First-principles data

tetragonal TaCoAl2 [I-4m2]; DFT (PBEsol); DOS at the Fermi level 0.611 states/eV per atom; Fermi-surface average of vF 3.186 10⁵ m/s
TaC [P-6m2], on the lattice of WC; DFT (PBE); DOS at the Fermi level 0.690 states/eV per atom; Fermi-surface average of vF 4.352 10⁵ m/s
orthorhombic Cu3CoNi2P3 [Amm2]; DFT (PBE); DOS at the Fermi level 0.531 states/eV per atom
CuZnInSb2 [Pmmm]; DFT (r2SCAN) (remark: doubtful); DOS at the Fermi level 0.448 states/eV per atom